DFT results

With r²SCAN+rVV10, we obtain for an AlGaBaSe4(100) slab (P4/nbm) a surface energy of 0.37 J/m².
Calculations on the (101) surface of Ga4GeAs2S (I-42m) with r²SCAN+rVV10 yield a surface energy of 0.93 J/m².
Calculations on the (111) surface of Y2Ru5Ga9 (I4/mmm) with r²SCAN yield a surface energy of 1.67 J/m².
Calculations on the (20-1) surface of Sr16Ni15RhO48 (Cm) with r²SCAN+U yield a surface energy of 0.76 J/m².
Calculations on a ZnAgCa(001) slab (C2/m) with r²SCAN+rVV10 yield a surface energy of 0.82 J/m².
Calculations on an As4S3(0001) slab (R-3m) with r²SCAN+rVV10 (remark: perhaps lowered by a distortion) yield a surface energy of 0.36 J/m².
With r²SCAN, we obtain for the (110) surface of Ti4Ni4Ge7 (I4/mmm) (no spin) a surface energy of 1.54 J/m².
Calculations on a SnHg3Mg8S12(-132) slab (P1) with r²SCAN yield a surface energy of 0.46 J/m².